Calculated properties

The reaction O-H* + SiMe3Cl → O-SiMe2Cl* + CH4 (first ligand exchange) on α-cristobalite SiO2(101) with 4.9 single Si-OH groups per nm² (1.63 nm² surface cell) was studied in transition-state theory on r²SCAN+rVV10 (remark: this method missed its lab check on barriers; a lower path may exist; other bonds change too), where its log10 of the rate in s⁻¹ per unoccupied site for gas-phase reactant at 1 Torr crossing the barrier at 100 °C equals -17.6, its log10 of the rate in s⁻¹ per unoccupied site for gas-phase reactant at 1 Torr crossing the barrier at 200 °C equals -13.8, its log10 of the rate in s⁻¹ per unoccupied site for gas-phase reactant at 1 Torr crossing the barrier at 300 °C equals -11.3, its log10 of the rate in s⁻¹ per unoccupied site for gas-phase reactant at 1 Torr crossing the barrier at 400 °C equals -9.5, its log10 of the rate coefficient in s⁻¹ for crossing the barrier out of the adsorbed state at 100 °C equals -12.4 and its log10 of the rate coefficient in s⁻¹ for crossing the barrier out of the adsorbed state at 200 °C equals -7.3.

Within transition-state theory on r²SCAN+rVV10, the etch step (*Si)2(*SiF)SiF + HF(g) → (*Si)2SiF2 + *SiHF (HF breaking the Si-Si dimer bond; doped with P; P in place of a subsurface Si, two bonds from the site) on F-terminated Si(100)-(2×1) (one F per dimer atom) (1.18 nm² surface cell) (remark: this method missed its lab check on barriers; a state is metallic, and so sensitive to the k-mesh; for very heavy doping, and the dopant's effect is uncertain by about 0.1 eV) is found to have a log10 of the forward rate per vacant site (s⁻¹) from the gas at a reactant partial pressure of 1 Torr and 25 °C of -15.4, a log10 of the forward rate per vacant site (s⁻¹) from the gas at a reactant partial pressure of 1 Torr and 250 °C of -7.4, a log10 of the forward rate per vacant site (s⁻¹) from the gas at a reactant partial pressure of 1 Torr and 600 °C of -3.0, a common logarithm of the rate coefficient in s⁻¹ for crossing the barrier from the adsorbed state at 25 °C of -12.6, a common logarithm of the rate coefficient in s⁻¹ for crossing the barrier from the adsorbed state at 250 °C of -1.8 and a common logarithm of the rate coefficient in s⁻¹ for crossing the barrier from the adsorbed state at 600 °C of 3.8.

The reaction Si2H6(g) → Si2H5* + H* (dissociative adsorption; Si2H5 goes to the Ge atom and H to the Ga atom) at the two atoms of one dimer (bare Ge and bare Ga) on clean Ge(001)-(2×1) surface (2.56 nm² surface cell) was studied in transition-state theory on HSE06-D3(BJ)//r²SCAN+rVV10 (remark: r2SCAN+rVV10 missed its lab check on barriers), where its log10 of the rate in s⁻¹ per unoccupied site for gas-phase reactant at 1 Torr crossing the barrier at 300 °C equals 1.5, its log10 of the rate in s⁻¹ per unoccupied site for gas-phase reactant at 1 Torr crossing the barrier at 400 °C equals 1.6, its log10 of the rate in s⁻¹ per unoccupied site for gas-phase reactant at 1 Torr crossing the barrier at 500 °C equals 1.7, its log10 of the rate coefficient in s⁻¹ for crossing the barrier out of the adsorbed state at 300 °C equals 6.0, its log10 of the rate coefficient in s⁻¹ for crossing the barrier out of the adsorbed state at 400 °C equals 6.9 and its log10 of the rate coefficient in s⁻¹ for crossing the barrier out of the adsorbed state at 500 °C equals 7.6.

The reaction GeH4(g) → GeH3* + H* (dissociative adsorption) at two neighbouring rebonded atoms at a step's foot (bare Ge and bare Ge) on 2×1-reconstructed Si(001) with rebonded SB steps, otherwise H-terminated (4.73 nm² surface cell) was studied in transition-state theory on rev-vdW-DF2//r²SCAN+rVV10 (remark: r2SCAN+rVV10 missed its lab check on barriers), where its log10 of the rate in s⁻¹ per unoccupied site for gas-phase reactant at 1 Torr crossing the barrier at 600 °C equals 4.5, its log10 of the rate in s⁻¹ per unoccupied site for gas-phase reactant at 1 Torr crossing the barrier at 800 °C equals 4.3, its log10 of the rate in s⁻¹ per unoccupied site for gas-phase reactant at 1 Torr crossing the barrier at 1000 °C equals 4.2, its log10 of the rate coefficient in s⁻¹ for crossing the barrier out of the adsorbed state at 400 °C equals 11.0, its log10 of the rate coefficient in s⁻¹ for crossing the barrier out of the adsorbed state at 600 °C equals 11.2 and its log10 of the rate coefficient in s⁻¹ for crossing the barrier out of the adsorbed state at 800 °C equals 11.3.